Simulation summary

Cl-decorated O vacancy near the interface of amorphous HfO2 on amorphous In2O3, in the amorphous HfO2, 0.0 Å away from interface 1 | DFT-HSE06 (remark: one site in one model; a lower structure may be missing; not checked against measurements) | binding energy of Cl relative to a free Cl atom (positive if bound), Fermi level at the VBM of amorphous In2O3 -0.06 eV | energy released on binding a free Cl atom, with the Fermi level at mid-gap of amorphous In2O3 0.96 eV | chlorine binding energy (positive when bound, relative to the free atom) for EF at the bottom of the conduction band of amorphous In2O3 1.98 eV
gaseous SiCp, name: (cyclopentadienyl)silicon | ωB97M-V//ωB97X-D3(BJ) | Si 3p character of the vertically ionized orbital 73 % | C 2p character of the vertically ionized orbital 24 % | root-mean-square radius of the orbital emptied on vertical ionisation 2.0 Å